Calculations on an unsupported 8-cation-layer Hf$_{0.5}$Zr$_{0.5}$O$_{2}$ (101) slab cleaved from the monoclinic P21/c phase (Hf/Zr/Hf/Zr plane sequence, bare faces) with PBEsol on r2SCAN+rVV10 geometries (remark: not checked against measurements) yield an E$_{surf}$ (mean of both faces) of 1.68 J m⁻², a ΔE$_{tot}$ w.r.t. the bulk P21/c phase of 537.7 meV per cation and a magnitude of the vacuum potential step across the slab of 0.01 eV.
With scalar-relativistic Hartree-Fock, we obtain for a neutral H atom interacting with a neutral Al atom in vacuum (b = 0 trajectory on the lowest electronic state found, as a function of relative translational energy) (remark: not checked against measurements) a distance of closest approach at 1 eV of 1.122 Å, a distance of closest approach at 3 eV of 1.032 Å, a distance of closest approach at 10 eV of 0.856 Å, a distance of closest approach at 30 eV of 0.631 Å, a distance of closest approach at 100 eV of 0.3652 Å and a distance of closest approach at 300 eV of 0.2122 Å.